Computed values

BaNd2Cr2O7 (#139) by DFT (r2SCAN) → density 6.97 g/cm³, energy above competing phases -29 meV/atom
Pd6Au5Bi (#71) by DFT (r2SCAN) → density 15.11 g/cm³, energy above competing phases 0 meV/atom, cohesive energy 3.82 eV/atom, states at Fermi level 0.30 per eV per atom
NaInS2 (#166) by r²SCAN+rVV10 → density 4.07 g/cm³, energy above competing phases -82 meV/atom, cohesive energy 3.60 eV/atom
Sc3In5 (#65) by DFT (r2SCAN) → density 6.54 g/cm³, energy above competing phases 22 meV/atom, cohesive energy 3.48 eV/atom, states at Fermi level 0.45 per eV per atom